Calculated properties

r2SCAN predicts that the neutral Ti self-interstitial in tetragonal ordered Zr0.25Ti0.75O2 (space group P-4m2) (vs. pure elements, 48 atoms/cell) (remark: doubtful) has a formation energy of 0.04 eV. PBEsol gives La2IrPd (space group Fm-3m) a volume of 22.7 Å³/atom. r2SCAN predicts that a neutral F interstitial in trigonal Rb2NaRhBr6 (rubidium sodium rhodium bromide) (space group P-3m1) (simulation box of 30 atoms) (remark: doubtful) has a net spin moment of the cell of 1 μB and a largest spin moment on one atom of 0.283 μB. LDA gives a Li atom occupying a Zn lattice site in hexagonal LaZnSi (lanthanum zinc silicide) (space group P-6m2) (1/8 substitution) a density of states within about 0.4 eV of the Fermi level of 0.669 states/eV per atom. r2SCAN+rVV10 predicts that a Fe atom occupying a Sn lattice site (site 3 of 4) in trigonal HfSn4S3Se7 (space group P3m1) (1/12 substitution) has a lattice constant a of 3.745 Å, a lattice constant c of 30.51 Å, a mean distance from the doped site to its 6 nearest neighbours of 2.406 Å and a change in volume per atom of -1.587 %. r2SCAN+SOC gives the (001) surface of TaPd3 (space group P21/m) (9.0 Å film) a density of states within about 0.2 eV of the Fermi level of 0.674 states/eV per atom. HSE06 predicts that a sheet of GaAlSe3 has an ionization potential of 6.83 eV. PBEsol predicts that orthorhombic HoPtSi (holmium platinum silicide) (space group Pnma) has a density of states within about 0.4 eV of the Fermi level of 1.806 states/eV per atom, a spin polarisation near the Fermi level of -74.94 % and a largest spin moment on one atom of 3.654 μB. HSE06 gives Zn6SeTe5 (space group Pmm2) a calculated widest gap near the Fermi level of 1.975 eV and a calculated gap between filled and empty levels of 1.975 eV. r2SCAN+SOC gives hexagonal intermetallic La6InPb2 (space group P-62m) a calculated band gap of 0.00 eV. HSE06 predicts that the (0 0 1) surface of triclinic InSnSe3 (indium tin selenide) (space group P-1) (7.2 Å thick film) has an electron affinity of 3.33 eV. v2-sregTM gives the (1 1 0) surface of cubic intermetallic VMo (space group Fd-3m) (17.2 Å thick film) a density of states within about 0.2 eV of the Fermi level of 0.940 states/eV per atom. PBEsol predicts that Hf substituting for Sc in Sc2RuBi (space group P4/mmm) (1 in 16) has a density of states within about 0.4 eV of the Fermi level of 0.441 states/eV per atom. HSE06 predicts that BaZn2Al5 (space group Immm) has a calculated band gap of 0.00 eV. SevenNet-l3i5 (machine-learned potential) gives a Cl atom occupying a F lattice site in tetragonal SrCuF4 (strontium copper fluoride) (space group I4/mcm) (1/16 substitution) a substitution energy of 2.31 eV. BEEF-vdW predicts that the (0 0 1) surface of monoclinic intermetallic Pd2Au2AgCu2 (space group C2/m) (5.9 Å thick film) has a work function of 4.80 eV.